Crystal & Symmetry & System & Method & Remark & Result \\
\hline
ordered CdTe0.25Se0.5S0.25 & No. 121 & electrons & r²SCAN+SOC & - & Seebeck coefficient at 300 K (doping 1e+18 per cm³) -213 μV/K; Seebeck coefficient at 300 K (doping 1e+19 per cm³) -72 μV/K \\
Cu3La3Sb4 & No. 220 & holes & HSE06+SOC & - & Seebeck coefficient at 300 K (doping 1e+18 per cm³) 525 μV/K; Seebeck coefficient at 300 K (doping 1e+19 per cm³) 329 μV/K; Seebeck coefficient at 300 K (doping 1e+20 per cm³) 148 μV/K; Seebeck coefficient at 300 K (doping 1e+21 per cm³) 41 μV/K \\
zircon-type YPO4 & - & electrons & HSE06+SOC & - & Seebeck coefficient at 300 K (doping 1e+18 per cm³) -677 μV/K; Seebeck coefficient at 300 K (doping 1e+19 per cm³) -479 μV/K; Seebeck coefficient at 300 K (doping 1e+20 per cm³) -284 μV/K; Seebeck coefficient at 300 K (doping 1e+21 per cm³) -111 μV/K \\
Ir3TmB2 & No. 191 & electrons & r²SCAN+SOC & The undoped crystal's own electrons and holes change the coefficient by 10 μV/K or more up to 10²¹ per cm³ at 300 K, up to 10²¹ at 600 K and up to 10²¹ at 900 K, and the second set's often at heavier doping and lower temperature too. Those values hang on the overlap, and on giving electrons and holes the same relaxation time. r2SCAN can close a real gap. In the DFT code and without spin-orbit coupling, HSE06 gives these bands no gap & Seebeck coefficient at 300 K (doping 1e+18 per cm³) -11 μV/K; Seebeck coefficient at 300 K (doping 1e+19 per cm³) -11 μV/K; Seebeck coefficient at 300 K (doping 1e+20 per cm³) -11 μV/K; Seebeck coefficient at 300 K (doping 1e+21 per cm³) -13 μV/K \\
MgAl2SiN4 & I-42m & electrons & HSE06+SOC & - & Seebeck coefficient at 300 K (doping 1e+18 per cm³) -372 μV/K; Seebeck coefficient at 300 K (doping 1e+19 per cm³) -185 μV/K; Seebeck coefficient at 300 K (doping 1e+20 per cm³) -54 μV/K \\
aluminate sodalite Al6Ca4O12S & - & holes & HSE06+SOC & The holes are so heavy that they may hop rather than move in bands, which the calculation assumes & Seebeck coefficient at 300 K (doping 1e+18 per cm³) 805 μV/K; Seebeck coefficient at 300 K (doping 1e+19 per cm³) 607 μV/K; Seebeck coefficient at 300 K (doping 1e+20 per cm³) 408 μV/K; Seebeck coefficient at 300 K (doping 1e+21 per cm³) 204 μV/K \\
Ir2ZnS4 & No. 227 & holes & HSE06+SOC & - & Seebeck coefficient at 300 K (doping 1e+18 per cm³) 750 μV/K; Seebeck coefficient at 300 K (doping 1e+19 per cm³) 552 μV/K; Seebeck coefficient at 300 K (doping 1e+20 per cm³) 354 μV/K; Seebeck coefficient at 300 K (doping 1e+21 per cm³) 159 μV/K \\
Bi6GeTe10 & No. 166 & electrons & r²SCAN+SOC & The undoped crystal's own electrons and holes change the coefficient by 10 μV/K or more up to 10¹⁹ per cm³ at 300 K, up to 10¹⁹ at 600 K and up to 10²⁰ at 900 K, and the second set's often at heavier doping and lower temperature too. Those values hang on the gap, and on giving electrons and holes the same relaxation time. r2SCAN usually makes a gap too narrow. HSE06 gives these bands a gap of 0.02 eV & Seebeck coefficient at 300 K (doping 1e+18 per cm³) -57 μV/K; Seebeck coefficient at 300 K (doping 1e+19 per cm³) -149 μV/K; Seebeck coefficient at 300 K (doping 1e+20 per cm³) -59 μV/K \\